First-principles data

HfO8P2Sr (space group P-3)
functional: LDA
calculated smallest valence-to-conduction band gap at the same k-point: 4.164 eV

AgScSe2 (space group P-3m1)
functional: HSE12
calculated smallest valence-to-conduction band gap at the same k-point: 2.610 eV

CaMgO10Ti4 (space group Amm2)
functional: DD-r2SCANH
calculated smallest valence-to-conduction band gap at the same k-point: 6.165 eV

K2TiBr4I2 (space group C2/m), at 6 GPa
functional: WC
calculated smallest valence-to-conduction band gap at the same k-point: 1.003 eV

Pb4SSeTe2 (space group Imma), +4.5% shear strain between [010] and [001]
functional: HSE06
calculated smallest valence-to-conduction band gap at the same k-point: 0.753 eV

CrF6 (chromium hexafluoride) (space group R-3), P = 4 GPa
functional: LDA
calculated smallest valence-to-conduction band gap at the same k-point: 1.750 eV

Al3Ga3P2Sb4 (space group Cm)
functional: HSE06
calculated smallest valence-to-conduction band gap at the same k-point: 0.723 eV

CdHg3MgSe5 (space group Imm2), P = 4.5 GPa
functional: r2SCAN+D4
calculated smallest valence-to-conduction band gap at the same k-point: 0.448 eV

AgAlSnS4 (space group C2), on the lattice of AgAlGeS4
functional: LMBJ
calculated smallest valence-to-conduction band gap at the same k-point: 1.662 eV

BSiAsN4 (space group R3)
functional: HSE06
calculated smallest valence-to-conduction band gap at the same k-point: 5.738 eV

Ba2OTe (space group P4/nmm), -3% biaxial strain in the (001) plane, other dimensions held
functional: PBEsol
calculated smallest valence-to-conduction band gap at the same k-point: 1.548 eV
measured: unstrained Ba2OTe (P4/nmm): optical gap = 3.0 eV (approximate value)

SnAsS3 (space group C2/m)
functional: HSE06
calculated smallest valence-to-conduction band gap at the same k-point: 2.152 eV
50th-percentile optical transition energy: 4.625 eV